Calculated properties

## single-silanol-terminated (101) surface of α-cristobalite SiO₂ with a hydroxyl density of 4.9 nm⁻², etch step (*O)3Si(NH2) + HF(g) + H2O(g) → (*O)3SiF + H2O(g) + NH3(g) (HF replacing NH2, with H2O as the proton's relay), 1.63 nm² supercell
RPBE//r2SCAN+rVV10 results
remark: r2SCAN+rVV10 missed its lab check on barriers; a higher saddle may lie on the way; a proton is already shared or passed in the adsorbed state; other bonds change too
activation barrier (from the adsorbed state): 0.94 eV

## Si(100)-2×1 with the dangling bond of every dimer atom saturated by one H, etch step (*Si)2(*SiH)Si(NH2) + HCl(g) → (*Si)2SiCl(NH2) + *SiH2 (HCl breaking the Si-Si dimer bond), 1.18 nm² supercell
rev-vdW-DF2//r2SCAN+rVV10 results
remark: r2SCAN+rVV10 missed its lab check on barriers; a higher saddle may lie on the way; a proton is already shared or passed in the adsorbed state
activation barrier (from the adsorbed state): 1.32 eV

## Ge(110):H (1 H per top Ge), etch step (*Ge)(*GeH)2Ge• + COF2(g) → (*Ge)(*GeH)2GeF + COF(g) (the dangling bond taking F from COF2), 1.36 nm² supercell
HSE06-D3(BJ)//r2SCAN+rVV10 with a ωB97M-V cluster correction results
remark: r2SCAN+rVV10 missed its lab check on barriers; semilocal DFT tends to lower or remove radicals' barriers
activation barrier (from the adsorbed state): 1.68 eV
transition-state energy (relative to the separated reactants): 1.52 eV
reverse barrier (from the adsorbed products): 1.24 eV
overall barrier (largest rise from any state to a later one, desorption included): 1.68 eV

## GaAs(110), with one OH on each top Ga and one H on each top As, reaction O-H* + AlMe3 → O-AlMe2* + CH4 (first ligand exchange), 1.35 nm² cell
r2SCAN+rVV10 results
remark: this method missed its lab check on barriers
activation barrier (from the adsorbed state): 0.77 eV
transition-state energy (relative to the separated reactants): -0.81 eV
reverse barrier (from the adsorbed products): 2.11 eV

## β-phase Si₃N₄(0001) with mixed surface termination, 6.0 NH₂ plus 6.0 NH per nm², etch step (*N)2(*NH)SiF + HF(g) + HF(g) → (*N)(*NH)SiF2 + *NH + HF(g) (HF breaking the Si-N back bond (to *N), with a second HF as the proton's relay), surface unit cell of 1.50 nm²
ωB97M-V//r2SCAN+rVV10 with a CCSD(T) cluster correction results
remark: r2SCAN+rVV10 missed its lab check on barriers; a barrierless path may exist; a higher saddle may lie on the way; the saddle covers only part of the step
activation barrier (from the adsorbed state): 1.46 eV
transition-state energy (relative to the separated reactants): 0.10 eV
reverse barrier (from the adsorbed products): 0.26 eV

## hydrogen-passivated (2×1) reconstruction of the germanium (001) surface, outside the reaction site, reaction SiHCl3(g) → SiCl3* + H* (dissociative adsorption; SiCl3 goes to the Sn atom and H to the Ge atom) at the two atoms of one dimer (bare Ge and bare Sn), surface cell area 2.56 nm²
HSE06-D3(BJ)//r2SCAN+rVV10 results
remark: r2SCAN+rVV10 missed its lab check on barriers
activation barrier (from the adsorbed state): 0.89 eV
transition-state energy (relative to the separated reactants): 0.26 eV
reverse barrier: 2.00 eV
overall barrier (largest rise from any state to a later one): 0.89 eV

## GaN(10-10) with Ga-NH₂ and N-H surface groups, one on each top Ga and N atom, reaction N-GaMe2* + NH2 → N-GaMe(NH2)* + Me (ligand's substitution by a radical; following N-H* + GaMe3 → N-GaMe2* + CH4; the grafted Ga is bonded to one N and one NH2 of the surface), surface cell area 0.99 nm²
RPBE//r2SCAN+rVV10 results
remark: not checked against measurements
activation barrier (from the adsorbed state): 0.98 eV
transition-state energy (relative to the separated reactants): 1.05 eV
reverse barrier (from the adsorbed products): 1.75 eV
overall barrier (largest rise from any state to a later one, desorption included): 1.05 eV

## hydroxylated α-Al2O3(0001), with 15.3 bridging OH per nm², reaction O-H* + O-Al(OMe)2* → (O)2Al(OMe)* + MeOH (later ligand exchange; following O-H* + Al(OMe)3 → O-Al(OMe)2* + MeOH; the grafted Al is bonded to one O and two OH of the surface), 1.37 nm² cell
r2SCAN+rVV10 results
remark: this method missed its lab check on barriers
activation barrier: 0.37 eV
reverse barrier (from the adsorbed products): 0.48 eV
overall barrier (largest rise from any state to a later one, desorption included): 0.75 eV

## InP (110) surface, otherwise clean, reaction AsH3(g) + Cl* → AsH2* + HCl(g) (exchange with a surface group; the molecule's H atom bonds to the surface group's Cl atom, and the rest of the molecule stays on the surface) at a surface In atom, H* on an P next to the site, 1.47 nm² cell
r2SCAN+rVV10 results
remark: not checked against measurements; the barrier may be largely the molecule's release from another site; the saddle may be that of another motion
activation barrier (from the adsorbed state): 1.24 eV
transition-state energy (relative to the separated reactants): 0.37 eV
reverse barrier (from the adsorbed products): 0.01 eV
overall barrier (largest rise from any state to a later one, desorption included): 1.65 eV

## RuAl(110) with 4.0 F per nm² on its terrace, etch step *RuF + *F → RuF2(g) (the Ru is an adatom, and takes F from the terrace), 1.00 nm² cell
rev-vdW-DF2//r2SCAN+rVV10 results
remark: not checked against measurements; its electronic state is in doubt; r2SCAN+rVV10's magnetism here may be an artefact
activation barrier: 1.16 eV
reverse barrier (from the adsorbed products): 0.04 eV

## pristine Rh(111) surface, reaction WF5* → WF4* + F* (further dissociation; following WF6 → WF5* + F*; the grafted W is bonded to three Rh of the surface), surface cell area 0.99 nm²
RPBE//r2SCAN+rVV10 results
remark: not checked against measurements; its electronic state is in doubt; r2SCAN+rVV10's magnetism here may be an artefact
activation barrier: 0.51 eV
reverse barrier: 0.43 eV

## bare (110) surface of GaP, etch step *PH2 + *PH → *P + PH3(g) (PH3 forming from PH2 and a neighbouring PH; once the site has reacted with 3 HCl), 1.25 nm² supercell
RPBE//r2SCAN+rVV10 results
remark: not checked against measurements; the initial surface may have a lower form
activation barrier: 1.64 eV

## bare (001) surface of monoclinic HfO₂, etch step *HfBr2 + HBr(g) → *HfBr2-Br + H (on 1 O), where Br is shared with Hf (HBr splitting its H-Br bond; once the site has reacted with 2 HBr), surface unit cell of 1.06 nm²
r2SCAN+rVV10 results
remark: not checked against measurements; the surface is metastable, as it has a lower form
activation barrier (from the adsorbed state): 0.02 eV
transition-state energy (relative to the separated reactants): -0.31 eV
overall barrier (largest rise from any state to a later one): 0.02 eV

## HfF₄(100) surface, ligand transfer F* + Zn(C2H5)2 → C2H5* + ZnF(C2H5), which hands C2H5 to a top Hf atom (originally bonded to 6 F), surface unit cell of 1.52 nm²
rev-vdW-DF2//r2SCAN+rVV10 results
remark: r2SCAN+rVV10 missed its lab check on barriers; a higher saddle may lie on the way; the barrier may be largely the molecule's release from another site
activation barrier (from the adsorbed state): 0.32 eV
transition-state energy (relative to the separated reactants): -0.26 eV
reverse barrier (from the adsorbed products): 0.39 eV
overall barrier (largest rise from any state to a later one, desorption included): 1.59 eV

## pristine Cu(111) surface, reaction N2H4 → NH2* + NH2* (dissociative adsorption), surface cell area 0.88 nm²
RPBE//r2SCAN+rVV10 results
remark: r2SCAN+rVV10 missed its lab check on barriers
activation barrier (from the adsorbed state): 0.83 eV
transition-state energy (relative to the separated reactants): 0.87 eV
reverse barrier: 1.60 eV
overall barrier (largest rise from any state to a later one): 0.87 eV